{"compound": "gas-phase protolysis PtH(CH3)2Cp + H2 → PtH2(CH3)Cp + CH4", "method": "ωB97M-V//ωB97X-D3(BJ)", "remark": "this method missed its lab check on activation energies; part of the path wasn't followed, so the barrier may be higher", "ΔH‡(298 K) relative to separated reactants on the singlet surface [kJ/mol]": 194.8}
{"compound": "gas-phase reaction Ru(C2H5)Cp(CO)2 + SiCl(OSiH3)3 → Ru(C2H5)Cl(CO)2 + Si(OSiH3)3(cyclo[CHCHCHCHCH])", "system": "second reactant: a molecular model of a chloride; surface modeled: silica", "method": "PW6B95-D3(BJ)//ωB97X-D3(BJ)", "remark": "not checked against measurements", "ΔH‡(298 K) relative to separated reactants on the singlet surface [kJ/mol]": 185.8}
{"compound": "gas-phase protolytic ligand exchange between RhF6 and CH3CH(CH3)OH forming Rh(CH3CH(CH3)O)F5 and HF", "method": "PBE0-D3(BJ)//ωB97X-D3(BJ)", "remark": "the same calculation in ωB97M-V missed its lab check on activation energies; spin-contaminated; part of the path wasn't followed, so the barrier may be higher", "enthalpy of activation at 298 K (doublet pathway, from separated reactants) [kJ/mol]": 49.8}
{"compound": "homogeneous gas-phase protolytic reaction between MoO(OH)2Cl2 and H2O producing MoO(OH)3Cl and HCl", "method": "PW6B95-D3(BJ)//ωB97X-D3(BJ)", "remark": "the same calculation in ωB97M-V missed its lab check on activation energies; the saddle lies below the separated products", "ΔH‡(298 K) relative to separated reactants on the singlet surface [kJ/mol]": 9.3}
{"compound": "formation of MoH(C6H6)(CH3O)(CO)2 from Mo(C6H6)(CO)2 and CH3OH by gas-phase oxidative addition", "method": "PW6B95-D3(BJ)//ωB97X-D3(BJ)", "remark": "the same calculation in ωB97M-V missed its lab check on activation energies", "ΔH‡(298 K) relative to separated reactants on the singlet surface [kJ/mol]": 28.1}
{"compound": "homogeneous gas-phase protolytic reaction between RuH2(PF3)4 and HCl producing RuHCl(PF3)4 and H2", "method": "PBE0-D3(BJ)//ωB97X-D3(BJ) (ωB97X-V for some structures)", "remark": "the same calculation in ωB97M-V missed its lab check on activation energies", "ΔH‡(298 K) relative to separated reactants on the singlet surface [kJ/mol]": 156.9}
{"compound": "gas-phase protolytic ligand exchange between TaI5 and CH3CH(CH3)OH forming Ta(CH3CH(CH3)O)I4 and HI", "method": "r2SCAN-D4//ωB97X-D3(BJ)", "remark": "the same calculation in ωB97M-V missed its lab check on activation energies", "ΔH‡(298 K) relative to separated reactants on the singlet surface [kJ/mol]": -19.3}
{"compound": "gas-phase ligand-exchange reaction AlH(CH3)2 + BBr3 → AlH(CH3)Br + BBr2CH3", "method": "ωB97M-V//ωB97X-D3(BJ)", "remark": "not checked against measurements", "ΔH‡(298 K) relative to separated reactants on the singlet surface [kJ/mol]": 2.7}
{"compound": "the gas-phase protolysis Ga(CH3)2F + HF → Ga(CH3)F2 + CH4", "method": "ωB97M-V//ωB97X-D3(BJ)", "remark": "this method missed its lab check on activation energies", "ΔH‡(298 K) relative to separated reactants on the singlet surface [kJ/mol]": 26.5}
{"compound": "gas-phase abstraction by atomic Cl from Cu(iPr-amd), giving Cu(CH3CH(CH3)NC(CH2)NCH(CH3)CH3) and HCl", "system": "iPr-amd: N,N'-diisopropylacetamidinate", "method": "r2SCAN-D4//ωB97X-D3(BJ)", "remark": "the same calculation in ωB97M-V missed its lab check on activation energies; the saddle lies below the separated products; a lower saddle may exist", "enthalpy of activation at 298 K (doublet pathway, from separated reactants) [kJ/mol]": -66.1}
{"compound": "gas-phase protolysis RhCp(CO)2 + CH3C(O)OH → Rh(CH3C(O)O)(CO)2 + CpH", "method": "r2SCAN-D4//ωB97X-D3(BJ)", "remark": "the same calculation in ωB97M-V missed its lab check on activation energies; part of the path wasn't followed, so the barrier may be higher", "ΔH‡(298 K) relative to separated reactants on the singlet surface [kJ/mol]": 64.0}
{"compound": "the gas-phase oxygen transfer IrCp + N2O → IrOCp + N2", "method": "CCSD(T)//ωB97X-D3(BJ)", "remark": "the same calculation in ωB97M-V missed its lab check on activation energies; strong spin-orbit coupling is left out; its basis overbinds saddles with such heavy atoms, so the barrier is probably too low", "ΔH‡(298 K) relative to separated reactants on the triplet surface [kJ/mol]": -139.1}
{"compound": "homogeneous gas-phase protolytic reaction between WH(O)2Cl and H2 producing WH2(O)2 and HCl", "method": "CCSD(T)//ωB97X-D3(BJ)", "remark": "the same calculation in ωB97M-V missed its lab check on activation energies; the saddle lies below the separated products; its basis overbinds saddles with such heavy atoms, so the barrier is probably too low", "ΔH‡(298 K) relative to separated reactants on the singlet surface [kJ/mol]": 134.4}
{"compound": "gas-phase protolysis Ru(Me-amd)2(CO)2 + (CH3)3CNH2 → Ru((CH3)3CNH)(Me-amd)(CO)2 + HMe-amd", "system": "HMe-amd: N,N'-dimethylacetamidine, Me-amd: N,N'-dimethylacetamidinate", "method": "ωB97M-V//ωB97X-D3(BJ)", "remark": "this method missed its lab check on activation energies; the saddle lies below the separated products", "ΔH‡(298 K) relative to separated reactants on the singlet surface [kJ/mol]": -23.2}
{"compound": "gas-phase protolysis Pt(MeCp)(CH3)2(OH) + H2O → Pt(MeCp)(CH3)(OH)2 + CH4", "method": "PBE0-D3(BJ)//ωB97X-D3(BJ)", "remark": "the same calculation in ωB97M-V missed its lab check on activation energies", "ΔH‡(298 K) relative to separated reactants on the singlet surface [kJ/mol]": 156.0}
{"compound": "gas-phase oxidative addition of CH3OH at Ru(cod)(CO)2 to form RuH(CH3O)(cod)(CO)2", "system": "cod: 1,5-cyclooctadiene", "method": "PBE0-D3(BJ)//ωB97X-D3(BJ)", "remark": "the same calculation in ωB97M-V missed its lab check on activation energies", "ΔH‡(298 K) relative to separated reactants on the singlet surface [kJ/mol]": 68.9}
{"compound": "homogeneous gas-phase silylation step VOCl3 + SiH2Cl2 → VO(SiHCl2)Cl2 + HCl", "method": "PBE0-D3(BJ)//ωB97X-D3(BJ)", "remark": "not checked against measurements", "ΔH‡(298 K) relative to separated reactants on the singlet surface [kJ/mol]": 140.6}
{"compound": "homogeneous gas-phase protolytic reaction between SiH(CH3)3 and PH3 producing CH3SiH(CH3)PH2 and CH4", "method": "CCSD(T)//ωB97X-D3(BJ)", "remark": "the same calculation in ωB97M-V missed its lab check on activation energies", "ΔH‡(298 K) relative to separated reactants on the singlet surface [kJ/mol]": 283.6}
{"compound": "protolysis reaction H2 + SiH(CH3)2(N(CH3)2) → CH4 + SiH2(CH3)(N(CH3)2) in the gas phase", "method": "r2SCAN-D4//ωB97X-D3(BJ)", "remark": "the same calculation in ωB97M-V missed its lab check on activation energies", "ΔH‡(298 K) relative to separated reactants on the singlet surface [kJ/mol]": 251.4}
{"compound": "gas-phase ligand-exchange reaction RuCl4 + SiH2I2 → RuCl3I + SiH2ClI", "method": "PBE0-D3(BJ)//ωB97X-D3(BJ)", "remark": "not checked against measurements; a ground state's spin is unsure; part of the path wasn't followed, so the barrier may be higher", "ΔH‡(298 K) relative to separated reactants on the singlet surface [kJ/mol]": 48.7}
{"compound": "gas-phase addition Mo((CH3)3CN)2Cl2 + SiH4 → Mo((CH3)3CNH)((CH3)3CN)(SiH3)Cl2", "method": "PW6B95-D3(BJ)//ωB97X-D3(BJ)", "remark": "not checked against measurements", "ΔH‡(298 K) relative to separated reactants on the singlet surface [kJ/mol]": 116.4}
{"compound": "gas-phase oxidative addition Ir(EtCp)(CO) + HCl → IrH(EtCp)Cl(CO)", "method": "PW6B95-D3(BJ)//ωB97X-D3(BJ)", "remark": "the same calculation in ωB97M-V missed its lab check on activation energies; strong spin-orbit coupling is left out", "ΔH‡(298 K) relative to separated reactants on the triplet surface [kJ/mol]": 5.7}
{"compound": "the gas-phase protolysis Hf(CH3O)4 + HI → Hf(CH3O)3I + CH3OH", "method": "PBE0-D3(BJ)//ωB97X-D3(BJ)", "remark": "the same calculation in ωB97M-V missed its lab check on activation energies", "ΔH‡(298 K) relative to separated reactants on the singlet surface [kJ/mol]": -19.3}
{"compound": "the gas-phase protolysis WO(CH3O)Cl3 + CH3OH → WO(CH3O)2Cl2 + HCl", "method": "PW6B95-D3(BJ)//ωB97X-D3(BJ)", "remark": "the same calculation in ωB97M-V missed its lab check on activation energies", "ΔH‡(298 K) relative to separated reactants on the singlet surface [kJ/mol]": -7.6}
{"compound": "homogeneous gas-phase protolytic reaction between TaI5 and CH3SH producing Ta(CH3S)I4 and HI", "method": "r2SCAN-D4//ωB97X-D3(BJ)", "remark": "the same calculation in ωB97M-V missed its lab check on activation energies", "ΔH‡(298 K) relative to separated reactants on the singlet surface [kJ/mol]": 11.6}
{"compound": "homogeneous gas-phase protolytic reaction between W(OH)Br4 and H2O producing W(OH)2Br3 and HBr", "method": "PW6B95-D3(BJ)//ωB97X-D3(BJ)", "remark": "the same calculation in ωB97M-V missed its lab check on activation energies; strong spin-orbit coupling is left out", "enthalpy of activation at 298 K (doublet pathway, from separated reactants) [kJ/mol]": 7.8}
{"compound": "the gas-phase protolysis In(CH3)(OH)2 + H2O → In(OH)3 + CH4", "method": "r2SCAN-D4//ωB97X-D3(BJ)", "remark": "the same calculation in ωB97M-V missed its lab check on activation energies", "ΔH‡(298 K) relative to separated reactants on the singlet surface [kJ/mol]": 60.4}
{"compound": "gas-phase oxidative addition Mo(EtCp)2 + CH4 → MoH(EtCp)2(CH3)", "method": "PW6B95-D3(BJ)//ωB97X-D3(BJ)", "remark": "the same calculation in ωB97M-V missed its lab check on activation energies", "ΔH‡(298 K) relative to separated reactants on the triplet surface [kJ/mol]": 167.1}
{"compound": "gas-phase ligand-exchange reaction CoCl2 + SiH2Cl2 → CoHCl + SiHCl3", "method": "ωB97M-V//ωB97X-D3(BJ)", "remark": "not checked against measurements; the saddle lies below the separated products", "298 K activation enthalpy along the spin-quartet route from the free reactants [kJ/mol]": 51.7}
{"compound": "gas-phase protolysis Pt(CH3)(cod)F + HF → Pt(cod)F2 + CH4", "system": "cod: 1,5-cyclooctadiene", "method": "ωB97M-V//ωB97X-D3(BJ)", "remark": "this method missed its lab check on activation energies", "ΔH‡(298 K) relative to separated reactants on the singlet surface [kJ/mol]": 120.2}
{"compound": "the gas-phase abstraction Sn(CH3)4 + O → Sn(CH2)(CH3)3 + OH", "method": "ωB97M-V//ωB97X-D3(BJ)", "remark": "this method missed its lab check on activation energies", "ΔH‡(298 K) relative to separated reactants on the triplet surface [kJ/mol]": 16.3}
{"compound": "the gas-phase insertion Ti(N(CH3)2)2Cl2 + SiCl2 → Ti(N(CH3)2)2(SiCl3)Cl", "method": "PBE0-D3(BJ)//ωB97X-D3(BJ)", "remark": "the same calculation in ωB97M-V missed its lab check on activation energies", "ΔH‡(298 K) relative to separated reactants on the singlet surface [kJ/mol]": -50.1}